## In4Al2P5As (P3m1), +1.6% biaxial strain in the (0001) plane, other dimensions held
PBEsol results
average electron effective mass: 0.07 mₑ

## cubic PbTiO3
MN15-L results
remark: doubtful
average electron effective mass: 0.71 mₑ

## P4 S3 Se2 (C2/c)
r2SCAN-L results
average electron effective mass: 0.57 mₑ

## C6H8Al2O4 (P-1), +2% uniaxial strain along [001], other dimensions held
rVV10 results
average electron effective mass: 0.83 mₑ

## La2Zr2O7 (Fd-3m), +2% biaxial strain in the (001) plane, other dimensions held
r2SCAN results
remark: doubtful
average electron effective mass: 1.08 mₑ

## Mo1 O4 Pb1 (I4_1/a), P = 16 GPa
HSE06 results
average electron effective mass: 0.88 mₑ

## C16H10ZnN4O2 (P-1), ε = +2.4% along [100], all other strain components zero
rVV10 results
remark: doubtful
average electron effective mass: 4.74 mₑ

## 2H-MoTe2, +0.75% equibiaxial strain in (11-20)
HISS results
remark: doubtful
average electron effective mass: 0.48 mₑ

## In1 Nb1 O4 (P2/c), -1% equibiaxial strain in (001)
PBEsol results
average electron effective mass: 1.13 mₑ

## Au1 O2 Rh1 (R-3m), sheared by +5.4% between the [1-100] and [0001] axes
LDA results
remark: doubtful: the gap is so narrow that the bands may be inverted
average electron effective mass: 0.52 mₑ

## Cs4TaV3N8 (P-4m2)
PBEsol results
average electron effective mass: 0.29 mₑ

## Al1 In1 P1 Sb1 (P-4m2)
mBEEF results
average electron effective mass: 0.13 mₑ

## Nb2Co2GaSb (I-42d)
r2SCAN results
remark: doubtful
average electron effective mass: 0.29 mₑ

## Mo1 O12 Sb6 (R-3)
LDA results
remark: doubtful
average electron effective mass: 1.31 mₑ

## C10H16N2S2 (P-1), P = 1 GPa
BEEF-vdW results
remark: doubtful
average electron effective mass: 1.68 mₑ

## rhombohedral Lu6MoO12 (R-3), -3% uniaxial strain along [0001]
r2SCAN results
remark: doubtful
average electron effective mass: 4.23 mₑ

## C20H10N2 (P-1), P = 3 GPa
PBEsol+D3 results
average electron effective mass: 2.21 mₑ

## C6H10S6 (C2), at 6 GPa
r2SCAN+D3(BJ) results
average electron effective mass: 1.47 mₑ

## N-Nb2O5, under biaxial strain of -3.6% in the (001) plane, other dimensions fixed
r2SCAN+D3(BJ)-ATM results
average electron effective mass: 0.83 mₑ
expt.: Nb2O5 (α): electron mass = 4 m_e (oxygen-deficient, n-type, Seebeck effect)

## Ge6 Si5 Sn1 (C222)
GFN1-xTB (tight binding) results
average electron effective mass: 0.28 mₑ

## OI-HfO2, sheared by +1.5% between the [001] and [010] axes
AK13 results
average electron effective mass: 1.51 mₑ

## open-framework Si (Si24) (Cmcm), +0.8% strain applied along the [001] axis
GFN1-xTB (tight binding) results
remark: doubtful: the result may have an error that comes from the set-up or the analysis
average electron effective mass: 0.41 mₑ
expt.: unstrained Si (phase not stated): electron mass = 0.19 m_e (light electrons (smaller of two masses))

## C22H14N2 (P2_1/c), P = 1 GPa
r2SCAN+D3(BJ) results
average electron effective mass: 1.33 mₑ

## S4 Sn1 Zr1 (Imm2)
rev-vdW-DF2 results
average electron effective mass: 0.85 mₑ

## Al1 B1 N2 (Pmm2), P = 4 GPa
revTPSS results
remark: doubtful
average electron effective mass: 0.46 mₑ

## Hg1 Se7 Zn6 (R3m)
r2SCAN+rVV10 results
average electron effective mass: 0.10 mₑ

## Ba5 Bi2 O1 S1 (P4/mmm)
TASK results
average electron effective mass: 0.31 mₑ

## Bi1 Ca2 La1 O6 (R-3)
HSE06 results
remark: doubtful
average electron effective mass: 0.82 mₑ

## Cu1 Na1 Se1 (P6_3/mmc)
WC results
remark: doubtful: the gap is so narrow that the bands may be inverted
average electron effective mass: 0.05 mₑ

## Cs4KCuO2Te (P4/mmm)
SCAN+rVV10 results
average electron effective mass: 0.49 mₑ

## Br4 Pb1 Rb2 (C2/m)
mTASK results
remark: doubtful
average electron effective mass: 0.79 mₑ

## Nb2 Rb3 S11 (C2/c)
LDA results
remark: doubtful: the differences between the cells may be largely numerical noise or rounding
average electron effective mass: 4.68 mₑ